{"formula": "Sc3Cu6Ga5", "sg": "C2/m", "case": "neutral copper vacancy (VCu) (next to 5 Cu, 4 Ga and 2 Sc), periodic cell with 28 atoms", "xc": "HISS", "mean density of states in a window of roughly ±0.4 eV centred on E_F [states/eV per atom]": 0.363}
{"formula": "γ′-TiCo3", "xc": "DFT (r2SCAN)", "remark": "doubtful", "mean density of states in a window of roughly ±0.4 eV centred on E_F [states/eV per atom]": 0.754, "spin polarisation near the Fermi level [%]": -87.88, "largest atomic spin magnetic moment [μB]": 1.310}
{"formula": "CaIrNiP2", "sg": "I-4m2", "case": "tellurium dopant on a phosphorus site (TeP), substituted fraction x = 1/10", "xc": "hybrid DFT (HSE06)", "mean density of states in a window of roughly ±0.4 eV centred on E_F [states/eV per atom]": 0.288}
{"formula": "MgNiSi", "sg": "I4/mmm", "case": "Al substituting for Si, 1 in 10", "xc": "DFT (LDA)", "mean density of states in a window of roughly ±0.4 eV centred on E_F [states/eV per atom]": 0.507}